A15 Mo3Sn, Cu atom occupying a Mo lattice site, 1 in 24 by r²SCAN -> DOS within ~0.4 eV of EF 0.570 states/eV per atom
TiHfCN (space group Pmm2, no. 25), neutral Ti-on-Hf antisite defect (next to 2 C and 4 N), 32-atom cell by r2SCAN+SOC -> DOS within ~0.4 eV of EF 0.287 states/eV per atom